{"compound": "Ga2SeS", "space_group": "#8", "system": "free-standing 2D crystal, 2 layers", "method": "rVV10", "remark": "doubtful", "ionisation energy [eV]": 5.67}
{"compound": "Hg5CdSeTe5", "space_group": "#1", "system": "substitutional chlorine on the tellurium site (site 1 of 5), 1 in 10", "method": "DFT-HSE06", "computed HOMO-LUMO energy gap ΔEHL [eV]": 0.000}
{"compound": "AlGa5PSb5", "space_group": "#1", "method": "DFT-r2SCAN", "lattice constant a [Å]": 4.270, "b-axis lattice constant [Å]": 7.390, "unit-cell parameter c [Å]": 11.27}
{"compound": "TbOCl", "space_group": "P4/nmm", "system": "(100) surface, 5.8 Å film", "method": "DFT-PBEsol", "electron affinity [eV]": 3.87}
{"compound": "VPd2Au", "space_group": "R3m", "system": "(11-20) surface, 8.3 Å film", "method": "DFT-HSE06", "workfunction [eV]": 4.43}
{"compound": "ZnCoIr2", "space_group": "#160", "method": "DFT-HSE06", "magnetic moment [μB per atom]": 0.54}
{"compound": "GaCo3Sc2", "space_group": "#194", "system": "(10-10) surface, 12.9 Å film", "method": "DFT-HSE06", "remark": "doubtful: it includes the strain energy of another functional's geometry", "surface energy [J/m2]": 1.72}
{"compound": "Ag2SbS3", "space_group": "#44", "method": "DFT-HSE06", "remark": "doubtful: it includes the strain energy of another functional's geometry", "formation energy per atom [eV atom⁻¹]": -0.15}